PtSiSb in #14, temperature: 300 / Boltzmann equation in PET-MAD, on a structure that the potential relaxed and DFT didn't / share of the lattice thermal conductivity that is tunnelling between modes at 300 K by the Boltzmann equation in a learned potential: 0.0 % / share of the heat-carrying phonons' scattering that is by four-phonon collisions at 300 K by the Boltzmann equation in a learned potential: 4 % / free path beyond which half of the heat is carried at 300 K by the Boltzmann equation in a learned potential: 86.2 nm
fluorite-type rhodium dihydride / r2SCAN meta-GGA / density: 8.60 g/cm³ / energy above competing phases: 22 meV/atom / cohesive energy: 3.37 eV/atom / states at Fermi level: 0.24 per eV per atom